Calculated properties

Within optB88-vdW, hexagonal Ca5ZnO6 in P-6m2, hexagonal is found to have a V/N of 15.9 Å3/atom.
monoclinic ordered Hf0.25Ti0.75O2 in C2/m, monoclinic (+3% uniaxial strain along [010]) was studied in PBEsol, where its V/N equals 10.9 Å3/atom.
trigonal potassium hexafluorostannate(IV) in P-3m1, trigonal was studied in SevenNet-0 (machine-learned potential), where its formation energy per atom equals -2.72 eV atom⁻¹.
Within PBEsol, NiCu8Pt3 in I-4m2 is found to have a crystallographic density D_x of 12.97 g cm⁻³, an average nearest-neighbor distance ⟨d_NN⟩ of 2.575 Å, a lattice parameter a of 3.692 Å, a cell length c of 21.66 Å and a mean distance between the Pt site and its first-shell neighbors of 2.701 Å.
orthorhombic titanium orthosilicate in Cmmm, orthorhombic (+1.5% biaxial strain in the (010) plane, other dimensions held) was studied in rigid-ion Morse (force field), where its minimum optical phonon frequency ω_min at the Γ point (imaginary modes negative) equals -124.7 cm^-1.
rhombohedral ScNbPS2 in R3m, rhombohedral was studied in r2SCAN, where its density of electronic states g(E) within roughly 0.2 eV on either side of the Fermi level equals 0.434 states/eV per atom.
orthorhombic RuCo2Ni3Si3 in Amm2, orthorhombic (on the lattice of RuPd2Ni3Si3) was studied in PBEsol, where its average nearest-neighbor distance ⟨d_NN⟩ equals 2.309 Å and its avg. NN distance at the Co site (15 neighbors) equals 2.768 Å.
Within HSE06@PBE, tetragonal PtGeO2 in P4mm, tetragonal is found to have a calculated minimum direct energy gap of 1.914 eV.
PdNi3Si4 in Pm (+3.6% uniaxial strain along [001]) was studied in LDA, where its density of electronic states g(E) within roughly 0.2 eV on either side of the Fermi level equals 0.329 states/eV per atom.
hexagonal AuAg2In in P-6m2, hexagonal was studied in PBE, where its V/N equals 19.5 Å3/atom.
Within MS2, hexagonal indium monoselenide in P63/mmc, hexagonal (remark: doubtful: it includes the strain energy of another functional's geometry) is found to have a formation energy per atom of -0.38 eV atom⁻¹. In experiments on InSe (rhombohedral, R3m), the formation enthalpy is -118 kJ/mol (298 K).
Within MACE-MPA-0 (machine-learned potential), FeGaO3 in R32 is found to have a V/N of 10.3 Å3/atom.
Pb3ZrNb2O9 in P4mm (+1.6% uniaxial strain along [001], other dimensions held) was studied in MACE-MPA-0 (machine-learned potential), where its total energy per atom referenced to zero strain equals 1.785 meV atom⁻¹ and its uniaxial stress (+ tensile, − compressive) equals 2.300 GPa.
Ga2AlSb3 in P3m1 was studied in PBE, where its V/N equals 30.1 Å3/atom.
Within PET-OMat-S (machine-learned potential), monoclinic ordered W0.125Mo0.875 in P2/m, monoclinic is found to have a formation energy per atom of 0.00 eV atom⁻¹.
Within PBE, orthorhombic In3GaNSb3 in Pmm2, orthorhombic is found to have a density of electronic states g(E) within roughly 0.2 eV on either side of the Fermi level of 0.198 states/eV per atom.